DFT results

Calculations on Ir-193 Moessbauer spectrometry of La₂Ir₂Sn [No. 71] with DFT-r2SCAN yield a quadrupole splitting ΔEQ of Ir of 4.23 mm/s, an iridium electric field gradient (Vzz) of 25.3 ×10²¹ V/m² and a quadrupole asymmetry parameter for iridium of 0.72. With DFT-r2SCAN, we obtain for Ir-193 Moessbauer spectrometry of VNiIr₂ [No. 166] a quadrupole splitting ΔEQ of Ir of 0.72 mm/s, an iridium electric field gradient (Vzz) of 4.60 ×10²¹ V/m² and a quadrupole asymmetry parameter for iridium of 0.37. With DFT-r2SCAN, we obtain for Ir-193 Moessbauer spectrometry of η-carbide-type Ti₄Ir₂O a quadrupole splitting ΔEQ of Ir of 1.02 mm/s, an iridium electric field gradient (Vzz) of 6.62 ×10²¹ V/m² and a quadrupole asymmetry parameter for iridium of 0.00. With DFT-r2SCAN, we obtain for Ir-193 Moessbauer spectrometry of Y₃Ir₂Si₃ [No. 63] a quadrupole splitting ΔEQ of Ir of 2.33 mm/s, an iridium electric field gradient (Vzz) of 14.0 ×10²¹ V/m² and a quadrupole asymmetry parameter for iridium of 0.70. Calculations on Ir-193 Moessbauer spectrometry of ZnMnIrO₆ [No. 163] with DFT-r2SCAN yield a quadrupole splitting ΔEQ of Ir of 1.00 mm/s, an iridium electric field gradient (Vzz) of 6.18 ×10²¹ V/m² and a quadrupole asymmetry parameter for iridium of 0.55. With DFT-r2SCAN, we obtain for Au-197 Moessbauer spectrometry of Sc₄AuGaC₂ [No. 187] a quadrupole splitting ΔEQ of Au of 2.29 mm/s, a gold electric field gradient (Vzz) of 21.6 ×10²¹ V/m² and a quadrupole asymmetry parameter for gold of 0.00. Calculations on Au-197 Moessbauer spectrometry of Ba₈RhAu₂Ga [No. 65] with DFT-r2SCAN yield a quadrupole splitting ΔEQ of Au of -0.57 mm/s, a gold electric field gradient (Vzz) of -5.03 ×10²¹ V/m² and a quadrupole asymmetry parameter for gold of 0.67. Calculations on Ir-193 Moessbauer spectrometry of K₂LuIrO₆ [No. 225] with DFT-r2SCAN yield a quadrupole splitting ΔEQ of Ir of -0.35 mm/s, an iridium electric field gradient (Vzz) of -2.24 ×10²¹ V/m² and a quadrupole asymmetry parameter for iridium of 0.00. With DFT-r2SCAN, we obtain for Au-197 Moessbauer spectrometry of Sr₄AgAuN [No. 63] a quadrupole splitting ΔEQ of Au of 0.77 mm/s, a gold electric field gradient (Vzz) of 7.15 ×10²¹ V/m² and a quadrupole asymmetry parameter for gold of 0.22. Calculations on the 193Ir Mössbauer spectrum of CeIrSi [P213] with DFT-r2SCAN yield a quadrupole splitting ΔEQ of Ir of 5.67 mm/s, an iridium electric field gradient (Vzz) of 36.8 ×10²¹ V/m² and a quadrupole asymmetry parameter for iridium of 0.00. With DFT-r2SCAN, we obtain for the 197Au Mössbauer spectrum of Mg3Au2Zn2 [Cmmm] a quadrupole splitting ΔEQ of Au of -1.30 mm/s, a gold electric field gradient (Vzz) of -12.2 ×10²¹ V/m² and a quadrupole asymmetry parameter for gold of 0.17. With DFT-r2SCAN, we obtain for Ir-193 Moessbauer spectrometry of Y₃RhIrPtZn₃ [No. 174] a quadrupole splitting ΔEQ of Ir of 4.15 mm/s, an iridium electric field gradient (Vzz) of 26.9 ×10²¹ V/m² and a quadrupole asymmetry parameter for iridium of 0.00. Calculations on Ir-193 Moessbauer spectrometry of MgIrPdGa [No. 47] with DFT-r2SCAN yield a quadrupole splitting ΔEQ of Ir of -0.73 mm/s, an iridium electric field gradient (Vzz) of -4.73 ×10²¹ V/m² and a quadrupole asymmetry parameter for iridium of 0.05. Calculations on Ir-193 Moessbauer spectrometry of Sc₆IrSb₂ [No. 189] with DFT-r2SCAN yield a quadrupole splitting ΔEQ of Ir of 3.25 mm/s, an iridium electric field gradient (Vzz) of 21.1 ×10²¹ V/m² and a quadrupole asymmetry parameter for iridium of 0.00. With DFT-r2SCAN, we obtain for the 193Ir Mössbauer spectrum of LiBa3Ir2O9 [P63/mmc] a quadrupole splitting ΔEQ of Ir of 2.18 mm/s, an iridium electric field gradient (Vzz) of 14.0 ×10²¹ V/m² and a quadrupole asymmetry parameter for iridium of 0.26. With DFT-r2SCAN, we obtain for Au-197 Moessbauer spectrometry of SrAgAu₂Al₂ [No. 164] a quadrupole splitting ΔEQ of Au of 0.58 mm/s, a gold electric field gradient (Vzz) of 5.42 ×10²¹ V/m² and a quadrupole asymmetry parameter for gold of 0.00.